First-principles data

When an ordered alloy with Mg substituting for 1 of 8 In atoms in InP in F-43m (In7MgP8 (F-43m), uncharged cell, pure shear stress on (111) along [11-2], other stresses zero) is calculated with r2SCAN, the change in volume when sheared to 38.5% strain is -5.7 %, the change in volume when sheared to 40.2% strain is -6.4 % and the change in volume when sheared to 42% strain is -7.1 %. We ran r2SCAN on an ordered alloy with P substituting for 1 of 16 Ge atoms in Ge in Fd-3m (R3m Ge15P cell, zero net charge, [111] tensile loading, transverse and shear stresses relaxed) and found that its volume strain εV in tension at ε = 1% is 0.4 %, its volume strain εV in tension at ε = 2.5% is 1.2 %, its volume strain εV in tension at ε = 5% is 2.8 %, its volume strain εV in tension at ε = 7.5% is 4.7 %, its volume strain εV in tension at ε = 10% is 6.6 % and its volume strain εV in tension at ε = 12.5% is 8.5 %. When cubic CdTe in F-43m (under equibiaxial tensile strain in the (100) plane, relaxed along the normal) is calculated with r2SCAN, the relative volume change at 12% biaxial strain is 2.1 %, the relative volume change at 14% biaxial strain is 1.6 %, the relative volume change at 16% biaxial strain is 1.2 % and the relative volume change at 18% biaxial strain is 1.2 %. We ran r2SCAN on an ordered alloy with Rh substituting for 1 of 16 W atoms in W in Im-3m (neutral W15Rh supercell, space group Pm-3m, uniaxial tension along [100], transverse stresses relaxed) and found that its volume strain εV in tension at ε = 13.9% is 4.1 %, its volume strain εV in tension at ε = 15% is 4.2 %, its volume strain εV in tension at ε = 16.2% is 4.1 % and its volume strain εV in tension at ε = 17.5% is 3.9 %.